We ran MACE-MPA-0 (machine-learned potential) on Cr8Al3B (P422, tetragonal) (remark: without LO-TO splitting) and found that its highest zone-center phonon frequency is 561 cm-1.
When Y2CuAu (Fm-3m) (on the lattice of Y2CuGa) is calculated with r²SCAN (remark: without LO-TO splitting), the highest zone-center phonon frequency is 165 cm-1.
When Sr2SiF8 (C2/m, monoclinic) is calculated with r²SCAN+D4 (remark: without LO-TO splitting), the highest zone-center phonon frequency is 814 cm-1.
When AlB2-type ScB2 is calculated with PET-OMAD-S (machine-learned potential) (remark: without LO-TO splitting), the highest zone-center phonon frequency is 766 cm-1.